formula, system, theory, remark, calculated E_gap (counting any defect levels) [eV]
cadmium-doped wurtzite ZnO (16.7% of cation sites), "stress-free, Zn40Cd8O48 SQS supercell, one configuration", HSE06 on r2SCAN+rVV10 geometries, this method missed its lab check, 2.17